First-principles data

Measurements on Al2O3 (rhombohedral, R-3c) find a formation enthalpy of -1675.7 kJ/mol (298 K). With DFT-r2SCAN, we obtain for Al2O3 in P-31m a ΔE$_{f}$ of -3.10 eV/atom.
With HSEsol, we obtain for rhombohedral Ge$_{3}$HgIn$_{3}$O$_{14}$Ta in R$\bar{3}$m a mean atomic volume of 10.8 Å³ per atom.